Simulation summary

crystal; space group; system; method; remark; result
HfF4(100); -; ligand transfer F* + Ga(CH3)3 → CH3* + GaF(CH3)2, which hands CH3 to a top Hf atom (originally bonded to 6 F), 1.52 nm² cell; RPBE//r2SCAN+rVV10; not checked against measurements; "adsorption energy of the reactant in the initial state, negative when bound 0.29 eV; reaction energy from the separated reactants to the separated products 1.03 eV; energy change from the separated reactants to the products as adsorbed, desorption not included 0.30 eV; energy to desorb the gaseous product 0.73 eV"
a Si dangling bond (backed by three O) near the interface of SiO2 on Si(001) (model 2); -; 2.6 Å into the amorphous SiO2 from interface 1, total charge 0, reaction: Si• + H2O → Si-OH + H; HISS; "one path at one site in one model; the bonds that change differ from those named; not checked against measurements"; TS energy referenced to the separated reactants, neutral dangling bond and gas-phase H2O 0.59 eV
amorphous ternary oxide containing gallium and zinc in a mole ratio of 2 to 1; -; "Ga atom (bonded to 4 O; 2.80 Å from the defect) at interstitial H (charge +1; as a hydroxyl; nearest metals Zn at 2.4 Å, Ga at 2.5 Å, Ga at 2.8 Å, Ga at 2.8 Å and Ga at 2.9 Å)"; r2SCAN meta-GGA; "not checked against measurements; a learned potential made the glass; includes a lasting rearrangement of the glass; without the cell's charged background, about 0.2 eV higher per unit of positive charge; with the core hole its sign may differ"; "Ga 1s BE shift (initial state only) vs. mean Ga BE of the defect-free film -0.11 eV; defect-induced initial-state shift in the Ga 1s binding energy of the same atom 0.10 eV"
cubic ruthenium aluminide; Pm-3m; Nb diffusion via vacancies, solute Nb substituted for Ru plus an Ru vacancy as the starting pair, whose minimum-energy configuration has Nb on the Al site, rich conditions bounded by the pure elements or by vacancies forming spontaneously, ignoring competing phases; r2SCAN meta-GGA; "this method missed its lab check; an upper bound; diffusion in real samples may be far faster"; "Ru-rich activation energy for diffusion via equilibrium vacancies 3.87 eV; Al-rich activation energy for diffusion via equilibrium vacancies 2.45 eV"